Calculated properties

Stillinger-Weber (force field) gives CdZn3Se2Te2 (space group Pm, No. 6) (-3.6% biaxial strain in the (010) plane, other dimensions held) a minimum optical phonon frequency ω_min at the Γ point (imaginary modes negative) of 71.48 cm⁻¹. r²SCAN predicts that LaCu2Al3 (space group P6/mmm, No. 191) has a bulk resistivity at room temperature of 16.3 μΩ cm. GGA-PBEsol predicts that Ba3Hf2O7 (space group I4/mmm, No. 139) (-1.5% biaxial strain in the (100) plane) has a volume per atom of 15.2 A^3/atom. r²SCAN gives NiAgAl (space group Cmcm, No. 63) (remark: doubtful: it relaxed to a cell whose proportions differ from the given one's by over 8%) an enthalpy of formation of -0.26 eV/atom.